Relaxed structures from a DFT study of the aqueous equilibrium [Ce(H2O)8]³⁺ + H2P2O7²⁻ ⇌ [Ce(H2P2O7)(H2O)7]⁺ + H2O; ligand, in any protonation state: pyrophosphate

They can include metastable forms and fragments. Learned potentials proposed many of the starting structures.

A dissolved species (1 Ce, 12 H, 12 O and 2 P atoms, charge +1, doublet), relaxed in B3LYP-D4 in a continuum of water:
27
pbc="F F F"
Ce 0.429 -0.415 0.864
O 0.591 1.38 -0.767
P 0.086 1.416 -2.193
O 0.612 0.351 -3.096
O 0.243 2.872 -2.818
O -1.528 1.368 -2.13
P -2.426 0.764 -0.915
O -1.672 -0.421 -0.356
O -2.789 1.846 0.041
O -3.739 0.307 -1.681
O -0.286 -2.838 1.221
O 2.888 0.269 1.086
O 1.402 -1.552 -1.238
O 1.074 -0.715 3.349
O -0.99 1.322 2.1
H 1.025 -2.425 -1.427
H 3.45 -0.206 1.719
H 0.325 -3.454 1.657
H -1.676 1.657 1.471
H 1.729 -1.391 3.585
H -3.619 -0.431 -2.305
H 1.102 3.029 -3.247
H 1.176 -0.988 -2.019
H -0.505 2.104 2.407
H 3.399 0.308 0.261
H 0.342 -0.837 3.975
H -0.64 -3.319 0.455

A dissolved species (1 Ce, 10 H, 11 O and 2 P atoms, charge +1, doublet), relaxed in B3LYP-D4 in a continuum of water:
24
pbc="F F F"
Ce 0.113 -0.481 1.096
O -2.075 0.027 0.316
P -2.667 0.221 -1.068
O -4.128 0.4 -1.211
O -1.896 1.421 -1.777
O -2.251 -1.088 -1.942
P -0.821 -1.799 -2.207
O 0.005 -1.658 -0.944
O -1.068 -3.151 -2.752
O -0.159 -0.91 -3.361
O 0.705 -1.23 3.473
O 2.621 -0.755 0.854
O 0.208 1.725 2.397
O 0.62 1.361 -0.698
H -0.956 1.506 -1.47
H 0.072 -0.004 -3.09
H 0.845 -0.545 4.147
H 1.415 -1.878 3.608
H 3.057 -0.511 0.022
H 3.214 -0.456 1.562
H -0.145 2.515 1.956
H 1.065 1.995 2.765
H 0.935 2.201 -0.327
H 1.292 1.095 -1.348

A dissolved species (1 Ce, 12 H, 12 O and 2 P atoms, charge +1, doublet), relaxed in B3LYP-D4 in a continuum of water:
27
pbc="F F F"
Ce 0.552 -0.294 0.783
O 0.637 1.524 -0.815
P 0.032 1.613 -2.201
O 0.478 0.57 -3.17
O 0.169 3.086 -2.787
O -1.574 1.588 -2.031
P -2.416 0.897 -0.822
O -1.612 -0.291 -0.349
O -2.775 1.925 0.193
O -3.741 0.44 -1.566
O -0.114 -2.744 1.106
O 3.088 -0.433 0.984
O 1.198 -1.456 -1.433
O 0.823 -0.85 3.299
O -0.792 1.472 2.087
H 0.709 -2.273 -1.614
H 3.591 -0.802 0.24
H -0.215 -3.306 0.321
H -1.568 1.741 1.536
H 0.993 -0.09 3.879
H -3.621 -0.268 -2.224
H 1.01 3.252 -3.25
H 0.978 -0.842 -2.178
H -1.16 1.16 2.929
H 3.477 -0.822 1.784
H 1.489 -1.512 3.543
H 0.363 -3.285 1.755

A dissolved species (1 Ce, 12 H, 12 O and 2 P atoms, charge +1, doublet), relaxed in B3LYP-D4 in a continuum of water:
27
pbc="F F F"
Ce 0.615 -0.209 0.719
O 0.604 1.561 -0.948
P -0.012 1.578 -2.331
O 0.497 0.545 -3.279
O 0.023 3.044 -2.952
O -1.612 1.447 -2.148
P -2.398 0.841 -0.859
O -1.565 -0.309 -0.34
O -2.722 1.935 0.097
O -3.747 0.326 -1.515
O 0.136 -2.741 0.897
O 3.032 -0.831 1.332
O 1.528 -1.265 -1.449
O 0.391 -0.749 3.237
O -0.581 1.778 1.859
H 1.231 -2.175 -1.603
H 3.208 -1.245 2.192
H -0.616 -2.99 1.459
H -1.402 1.959 1.338
H 0.596 -0.036 3.864
H -3.648 -0.425 -2.126
H 0.832 3.247 -3.452
H 1.206 -0.739 -2.222
H -0.878 1.608 2.767
H 3.538 -1.348 0.684
H 0.866 -1.528 3.567
H 0.878 -3.282 1.212

A dissolved species (1 Ce, 14 H, 13 O and 2 P atoms, charge +1, doublet), relaxed in B3LYP-D4 in a continuum of water:
30
pbc="F F F"
Ce 0.377 -0.43 -0.196
O 0.107 1.13 1.628
P -1.103 1.674 2.357
O -1.922 0.447 2.96
O -0.914 2.709 3.401
O -2.111 2.297 1.245
P -2.335 1.963 -0.328
O -1.769 0.579 -0.58
O -3.757 2.23 -0.647
O -1.417 3.031 -1.071
O -1.105 -1.736 1.563
O 1.435 -0.645 -2.554
O 2.875 -0.049 0.439
O -0.987 -2.206 -1.524
O 1.091 1.975 -1.105
O 1.565 -2.692 0.27
H -1.734 -0.404 2.483
H -0.466 2.748 -1.122
H -1.794 -2.275 1.139
H -0.611 -2.349 2.133
H 2.34 -0.306 -2.65
H 1.456 -1.542 -2.924
H 3.191 -0.568 1.196
H 3.094 0.872 0.653
H -1.717 -1.828 -2.039
H -0.495 -2.763 -2.148
H 1.53 1.987 -1.972
H 1.688 2.45 -0.504
H 2.432 -2.817 -0.149
H 1.054 -3.486 0.047

A dissolved species (1 Ce, 16 H, 14 O and 2 P atoms, charge +1, doublet), relaxed in B3LYP-D4 in a continuum of water:
33
pbc="F F F"
Ce -0.638 0.775 0.11
O 0.522 -0.879 -1.198
P 0.533 -2.385 -1.323
O 0.869 -2.809 -2.824
O -0.683 -3.126 -0.896
O 1.84 -2.934 -0.546
P 2.457 -2.64 0.933
O 3.548 -3.63 1.122
O 1.353 -2.514 1.932
O 3.055 -1.144 0.778
O -1.73 1.367 2.396
O -1.362 1.155 -2.36
O -3.102 0.064 -0.178
O 1.388 0.851 1.651
O 1.15 2.33 -0.969
O -1.667 3.155 0.051
O -1.033 -1.406 1.406
H 1.63 -2.345 -3.216
H 3.805 -1.056 0.166
H -1.543 0.713 3.089
H -1.488 2.224 2.781
H -0.723 0.836 -3.017
H -1.601 2.051 -2.644
H -3.638 0.031 0.63
H -3.633 0.556 -0.824
H 1.834 1.709 1.718
H 2.073 0.214 1.343
H 1.604 2.94 -0.366
H 0.833 2.883 -1.701
H -2.594 3.225 0.33
H -1.624 3.602 -0.81
H -0.152 -1.751 1.713
H -1.284 -2.061 0.723

A dissolved species (1 Ce, 14 H, 13 O and 2 P atoms, charge +1, doublet), relaxed in B3LYP-D4 in a continuum of water:
30
pbc="F F F"
Ce 0.475 0.654 0.188
O 0.574 -1.772 0.468
P -0.407 -2.902 0.299
O -1.626 -2.525 1.281
O 0.036 -4.303 0.474
O -1.073 -2.785 -1.176
P -1.274 -1.48 -2.118
O -1.303 -0.27 -1.218
O -0.258 -1.498 -3.208
O -2.701 -1.748 -2.767
O -1.231 2.583 -0.177
O -1.316 0.158 1.99
O 0.762 2.226 2.256
O 2.896 0.141 0.937
O 1.669 0.122 -2.051
O 1.914 2.729 -0.467
H -2.336 -3.187 1.341
H -3.447 -1.716 -2.142
H -2.137 2.302 -0.381
H -1.318 3.225 0.546
H -1.641 -0.755 1.843
H -2.097 0.73 1.936
H 0.464 1.841 3.095
H 1.654 2.566 2.431
H 3.007 -0.671 1.458
H 3.384 0.827 1.419
H 2.525 -0.321 -1.945
H 1.109 -0.494 -2.584
H 1.499 3.595 -0.329
H 2.197 2.728 -1.395

A dissolved species (1 Ce, 16 H, 14 O and 2 P atoms, charge +1, doublet), relaxed in B3LYP-D4 in a continuum of water:
33
pbc="F F F"
Ce -0.369 -0.357 0.545
O 1.158 1.579 0.362
P 1.16 2.717 -0.628
O -0.09 3.515 -0.765
O 2.361 3.722 -0.357
O 1.577 2.092 -2.072
P 1.15 0.631 -2.619
O -0.109 0.227 -1.892
O 0.835 1.044 -4.127
O 2.301 -0.316 -2.528
O -0.635 -2.654 1.799
O -1.263 -2.184 -1.124
O 1.725 -1.736 -0.259
O -1.966 1.655 0.048
O -1.098 0.607 2.86
O -2.927 -0.869 1.087
O 1.523 -0.67 2.357
H 3.224 3.298 -0.202
H 0.832 0.296 -4.749
H 2.037 -1.323 -1.104
H 0.118 -2.839 2.383
H -0.687 -3.417 1.202
H -2.224 -2.311 -1.089
H -1.093 -1.712 -1.958
H 1.5 -2.651 -0.484
H -1.416 2.424 -0.242
H -2.454 1.962 0.827
H -2.029 0.369 3.004
H -0.622 0.253 3.627
H -3.555 -0.629 0.387
H -3.082 -1.812 1.255
H 2.213 -1.089 1.815
H 1.903 0.177 2.638

A dissolved species (1 Ce, 12 H, 12 O and 2 P atoms, charge +1, doublet), relaxed in B3LYP-D4 in a continuum of water:
27
pbc="F F F"
Ce -0.326 -0.691 0.136
O -0.778 1.516 0.988
P -0.558 2.947 0.556
O -0.748 4.038 1.534
O -1.46 3.261 -0.729
O 0.965 3.055 -0.011
P 1.829 1.982 -0.847
O 0.891 0.883 -1.296
O 2.237 2.917 -2.072
O 3.012 1.542 -0.05
O 2.108 -0.9 0.865
O -0.388 -1.743 -2.196
O -0.982 -0.969 2.599
O -0.022 -3.183 0.748
O -2.781 -1.322 -0.152
H 2.265 -1.064 1.808
H -0.559 -2.696 -2.258
H -0.752 -3.773 0.501
H -3.043 -1.877 -0.904
H -1.56 -0.291 2.983
H 2.958 2.564 -2.622
H 2.582 -0.059 0.645
H -1.469 2.552 -1.396
H 0.78 -3.61 0.406
H -1.331 -1.821 2.905
H -3.257 -1.678 0.616
H 0.387 -1.58 -2.758

A dissolved species (1 Ce, 14 H, 13 O and 2 P atoms, charge +1, doublet), relaxed in B3LYP-D4 in a continuum of water:
30
pbc="F F F"
Ce -0.494 0.568 0.282
O 1.868 0.209 -0.207
P 2.687 -1.061 -0.178
O 4.132 -0.823 -0.805
O 2.745 -1.768 1.135
O 2.112 -2.046 -1.321
P 0.61 -2.038 -1.95
O -0.331 -1.624 -0.846
O 0.595 -1.232 -3.202
O 0.418 -3.566 -2.338
O -2.566 2.037 -0.312
O -0.32 1.188 -2.223
O -1.122 1.698 2.548
O 0.528 2.943 0.339
O -2.653 -0.74 0.91
O 0.363 -0.906 2.238
H 4.775 -0.433 -0.188
H 0.38 -4.181 -1.584
H -2.398 2.984 -0.444
H -3.326 1.993 0.29
H -0.01 0.394 -2.725
H -1.171 1.433 -2.619
H -1.091 1.097 3.309
H -1.991 2.128 2.594
H -0.027 3.666 0.672
H 0.883 3.261 -0.507
H -3.061 -0.514 1.761
H -2.53 -1.703 0.934
H -0.226 -1.643 2.461
H 1.222 -1.32 1.974

A dissolved species (1 Ce, 18 H, 15 O and 2 P atoms, charge +1, doublet), relaxed in B3LYP-D4 in a continuum of water:
36
pbc="F F F"
Ce -0.582 -0.19 0.828
O -0.051 -0.402 -1.543
P -0.013 0.423 -2.801
O -0.847 1.659 -2.837
O -0.403 -0.456 -4.072
O 1.531 0.773 -3.116
P 2.708 1.187 -2.062
O 3.213 -0.055 -1.4
O 2.217 2.318 -1.218
O 3.794 1.789 -3.068
O 1.856 -1.168 0.648
O -2.407 -1.24 2.413
O 1.125 1.696 1.126
O 0.562 -0.717 3.126
O -1.561 1.5 2.613
O -0.609 -2.808 0.465
O -2.769 -0.897 -0.471
O -1.568 1.967 -0.242
H 0.059 -1.311 -4.132
H 4.28 1.122 -3.584
H 1.776 -2.105 0.415
H 2.358 -0.756 -0.106
H -2.329 -1.022 3.355
H -2.417 -2.209 2.378
H 1.852 1.443 1.714
H 1.557 1.945 0.261
H 0.106 -1.332 3.721
H 1.406 -1.143 2.904
H -1.435 1.213 3.531
H -1.105 2.354 2.555
H -0.511 -3.343 1.268
H -1.47 -3.062 0.095
H -3.601 -0.645 -0.041
H -2.805 -0.494 -1.352
H -2.532 2.015 -0.153
H -1.389 1.95 -1.217

A dissolved species (1 Ce, 16 H, 14 O and 2 P atoms, charge +1, doublet), relaxed in B3LYP-D4 in a continuum of water:
33
pbc="F F F"
Ce -0.452 -0.533 0.872
O -1.037 2.033 -2.616
P 0.3 2.647 -2.353
O 0.581 3.246 -1.014
O 0.661 3.755 -3.445
O 1.452 1.535 -2.681
P 1.878 0.229 -1.853
O 0.636 -0.409 -1.282
O 2.962 0.537 -0.872
O 2.426 -0.621 -3.09
O 0.654 -2.854 0.419
O -2.165 0.656 -0.607
O -0.214 -1.656 3.2
O -0.075 1.948 1.201
O -2.36 0.26 2.475
O 2.017 -0.221 1.549
O -2.329 -2.269 0.505
H 0.412 3.523 -4.356
H 2.974 -1.382 -2.829
H 1.016 -3.347 1.172
H 1.39 -2.767 -0.208
H -1.768 1.154 -1.373
H -2.826 0.06 -0.99
H -1.036 -1.858 3.674
H 0.317 -2.467 3.25
H 0.622 2.139 1.847
H 0.18 2.446 0.373
H -2.977 -0.429 2.769
H -2.919 0.948 2.079
H 2.449 -1.048 1.812
H 2.48 0.069 0.718
H -2.089 -3.195 0.665
H -3.16 -2.129 0.987

A dissolved species (1 Ce, 14 H, 13 O and 2 P atoms, charge +1, doublet), relaxed in B3LYP-D4 in a continuum of water:
30
pbc="F F F"
Ce -0.795 0.081 0.22
O 1.294 1.357 -0.118
P 2.31 1.216 -1.225
O 1.826 1.366 -2.625
O 3.539 2.2 -1.015
O 3.02 -0.237 -1.04
P 2.309 -1.592 -0.521
O 0.829 -1.463 -0.794
O 2.995 -2.603 -1.544
O 2.69 -1.875 0.894
O 0.443 -0.977 2.214
O -2.583 -0.381 2.052
O -2.348 -1.737 -0.76
O -0.793 2.132 1.814
O -0.83 0.616 -2.351
O -2.87 1.542 -0.366
H -2.369 -1.114 2.652
H -1.246 1.994 2.661
H -3.514 1.137 -0.968
H -1.977 -2.234 -1.507
H -1.417 1.358 -2.566
H 0.642 -0.366 2.941
H 3.921 2.197 -0.119
H 0.096 2.446 2.045
H -2.659 -2.41 -0.134
H 2.96 -3.535 -1.266
H 0.078 0.92 -2.596
H -3.48 -0.566 1.731
H 1.317 -1.321 1.899
H -3.389 1.847 0.395

A dissolved species (1 Ce, 18 H, 15 O and 2 P atoms, charge +1, doublet), relaxed in B3LYP-D4 in a continuum of water:
36
pbc="F F F"
Ce 0.648 0.495 0.664
O 0.129 -0.279 -1.594
P -0.948 -0.041 -2.622
O -1.505 1.344 -2.694
O -0.459 -0.556 -4.057
O -2.158 -1.063 -2.382
P -2.208 -2.525 -1.652
O -1.242 -3.449 -2.293
O -2.131 -2.282 -0.168
O -3.686 -2.983 -2.055
O 2.48 2.011 -0.4
O 2.591 0.172 2.4
O 0.72 2.658 2.15
O -1.926 0.23 0.771
O 0.306 -2.047 0.953
O 2.749 -0.924 -0.192
O -0.419 2.556 -0.534
O -0.278 0.14 3.12
H 0.245 -0.013 -4.449
H -4.394 -2.517 -1.578
H 2.168 2.919 -0.542
H 3.321 2.097 0.076
H 3.405 -0.046 1.918
H 2.814 0.933 2.96
H 0.739 2.425 3.092
H 1.478 3.249 2.014
H -2.376 0.848 0.176
H -2.125 -0.675 0.417
H 0.262 -2.337 1.876
H -0.585 -2.251 0.563
H 2.939 -0.757 -1.129
H 2.433 -1.842 -0.162
H -0.894 2.228 -1.341
H -1.09 2.996 0.009
H -1.193 -0.177 3.051
H 0.19 -0.536 3.635

A dissolved species with 12 outer waters (1 Ce, 40 H, 26 O and 2 P atoms, charge +1, doublet), relaxed in B3LYP-D4 in a continuum of water:
69
pbc="F F F"
Ce 0.137 0.827 0.604
O 1.438 2.844 0.176
P 1.138 4.016 -0.735
O -0.193 4.67 -0.573
O 2.28 5.085 -0.703
O 1.249 3.439 -2.27
P 0.951 1.941 -2.749
O -0.068 1.327 -1.808
O 0.333 2.192 -4.168
O 2.247 1.17 -2.821
O -0.96 -2.732 2.316
O 0.231 -2.719 -0.908
O 2.153 -0.356 -0.545
O -1.724 2.574 0.404
O -0.011 1.775 2.951
O -1.91 -0.626 0.921
O 1.106 -1.053 2.142
H 3.238 4.714 -0.75
H 0.083 1.316 -4.648
H 2.302 0.114 -1.402
H -1.203 -2.756 3.268
H -0.673 -3.629 2.026
H -0.003 -2.284 -0.074
H -0.168 -2.139 -1.605
H 1.821 -1.24 -0.787
H -1.312 3.405 0.064
H -2.103 2.793 1.286
H -0.871 2.232 3.1
H 0.076 1.109 3.676
H -2.465 -0.898 0.145
H -1.647 -1.467 1.375
H 0.404 -1.759 2.203
H 1.897 -1.487 1.787
O 2.455 -0.721 -4.821
H 2.623 -1.585 -4.416
H 2.451 -0.081 -4.07
O -2.56 2.782 3.005
H -3.048 3.45 3.509
H -3.047 1.922 3.104
O -3.578 0.28 2.977
H -3.294 -0.236 3.746
H -3.015 -0.045 2.235
O -2.322 -4.095 -0.982
H -1.399 -3.766 -0.942
H -2.474 -4.502 -0.115
O -3.302 -1.569 -1.212
H -3.119 -2.539 -1.118
H -4.259 -1.475 -1.324
O 0.473 -0.253 4.747
H 0.924 -0.636 3.966
H -0.278 -0.865 4.9
O 4.654 2.414 -2.877
H 3.783 1.942 -2.87
H 5.323 1.717 -2.807
O 0.171 -4.964 1.186
H 0.375 -4.528 0.34
H -0.381 -5.723 0.942
O -0.206 -0.11 -5.218
H -0.636 -0.546 -4.446
H 0.718 -0.461 -5.2
O 4.674 4.179 -0.849
H 4.906 3.703 -0.037
H 4.698 3.495 -1.574
O -1.031 -1.07 -2.722
H -0.732 -0.202 -2.362
H -1.94 -1.183 -2.368
O -1.556 -2.239 4.975
H -2.481 -1.995 5.139
H -1.345 -2.89 5.663

A dissolved species with 12 outer waters (1 Ce, 40 H, 26 O and 2 P atoms, charge +1, doublet), relaxed in B3LYP-D4 in a continuum of water:
69
pbc="F F F"
Ce -0.034 -0.236 0.535
O 1.588 1.673 0.205
P 1.564 2.953 -0.613
O 0.521 3.954 -0.258
O 2.99 3.611 -0.654
O 1.337 2.499 -2.164
P 1.202 0.996 -2.721
O 0.065 0.323 -1.986
O 0.829 1.309 -4.211
O 2.53 0.286 -2.592
O -0.339 -2.498 1.74
O -0.854 -2.072 -1.127
O 2.085 -1.465 -0.531
O -1.415 2.058 0.397
O -0.232 0.735 2.928
O -2.602 -0.533 1.067
O 2.022 -0.838 2.153
H 3.701 2.968 -1.026
H 0.849 0.503 -4.842
H 2.357 -0.883 -1.283
H -0.031 -2.53 2.673
H -1.24 -2.89 1.723
H -1.774 -2.425 -1.166
H -0.721 -1.568 -1.948
H 1.791 -2.292 -0.943
H -0.847 2.854 0.291
H -1.945 2.179 1.214
H -1.141 1.092 3.08
H -0.078 0.077 3.623
H -3.201 -0.4 0.294
H -2.796 -1.45 1.364
H 2.533 -1.342 1.496
H 2.562 -0.028 2.328
O 4.622 1.868 -1.628
H 5.008 1.41 -0.839
H 3.969 1.237 -2.01
O 0.976 -0.736 -5.773
H 0.164 -1.266 -5.775
H 1.65 -1.281 -5.288
O -4.173 -0.333 -1.193
H -5.062 0.05 -1.16
H -3.59 0.339 -1.646
O 2.926 -1.861 -4.25
H 2.686 -2.665 -3.764
H 2.838 -1.128 -3.594
O -2.778 1.618 2.747
H -3.005 0.784 2.281
H -3.548 1.879 3.304
O 0.988 -2.36 4.175
H 1.497 -1.74 3.602
H 0.62 -1.81 4.883
O -4.893 2.459 4.307
H -5.752 2.111 4.019
H -4.821 2.188 5.236
O -3.459 -2.944 -1.175
H -3.795 -3.5 -1.894
H -3.86 -2.048 -1.295
O -2.433 1.482 -2.11
H -1.591 1.003 -2.28
H -2.251 1.85 -1.217
O 3.404 1.479 2.179
H 3.35 2.173 2.852
H 2.746 1.714 1.477
O 5.616 0.808 0.69
H 5.678 -0.158 0.723
H 4.874 1.04 1.299
O -2.973 -3.248 1.481
H -3.628 -3.689 2.042
H -3.28 -3.341 0.548
